Task: estimate the r2SCAN+rVV10 result for lone cesium adatom on suspended monolayer 1H-WS2 with one oxygen dopant replacing an S atom of the upper face (where the adatom comes to rest after approaching the upper face) (remark: the spin state depends on the k-mesh).
Answer: Hirshfeld spin population of Cs, N↑ − N↓ 0.00 Bohr magnetons and total spin moment of the cell 1 Bohr magnetons